Q: What does transition-state theory on HSE06-D3(BJ)//r2SCAN+rVV10 with a CCSD(T) cluster correction give for the reaction Si-H* + MoCl5 → Si-Cl* + MoHCl4 (ligand's swap with surface hydrogen) on Si(100)-(2×1)-H with singly H-terminated dimer atoms (1.18 nm² slab cell) (remark: not checked against measurements)?
A: The log10(rate/s⁻¹) per free site from the gas at 1 Torr, 100 °C is 1.6, the log10(rate/s⁻¹) per free site from the gas at 1 Torr, 200 °C is 1.2, the log10(rate/s⁻¹) per free site from the gas at 1 Torr, 300 °C is 1.0, the log10(rate/s⁻¹) per free site from the gas at 1 Torr, 400 °C is 0.9, the log10 k (s⁻¹) for barrier crossing from the adsorbed state, 100 °C is 1.6 and the log10 k (s⁻¹) for barrier crossing from the adsorbed state, 200 °C is 3.8.

Q: What does transition-state theory on rev-vdW-DF2//r2SCAN+rVV10 give for the etch step (*O)3SiF + CF2(g) → (*O)2SiF-CF2-*O (CF2 inserting into the Si-O back bond) on α-cristobalite SiO₂(101) with a surface F concentration of 4.9 × 10¹⁴ atoms/cm² (periodic slab with a lateral area of 1.63 nm²) (remark: r2SCAN+rVV10 missed its lab check on barriers)?
A: The log10(r/s⁻¹) for barrier crossing per vacant site from the gas at 1 Torr and 25 °C is -5.1, the log10(r/s⁻¹) for barrier crossing per vacant site from the gas at 1 Torr and 250 °C is -2.5, the log10(r/s⁻¹) for barrier crossing per vacant site from the gas at 1 Torr and 600 °C is -1.0, the log₁₀ of the surface reaction rate constant k (s⁻¹) from the adsorbed state at 25 °C is 2.1 and the log₁₀ of the surface reaction rate constant k (s⁻¹) from the adsorbed state at 250 °C is 5.6.

Task: estimate the transition-state theory on rev-vdW-DF2//r2SCAN+rVV10 result for the reaction SiH4(g) + H* → SiH3* + H2(g) (exchange with a surface group; the two bonds swap partners) at a surface Ge atom next to Ge on H-covered Si(001)-2×1 (2.36 nm² slab cell) (remark: not checked against measurements).
Answer: log10(rate/s⁻¹) per free site from the gas at 1 Torr, 400 °C -12.2, log10(rate/s⁻¹) per free site from the gas at 1 Torr, 600 °C -8.5, log10(rate/s⁻¹) per free site from the gas at 1 Torr, 800 °C -6.1 and log10(rate/s⁻¹) per free site from the gas at 1 Torr, 1000 °C -4.5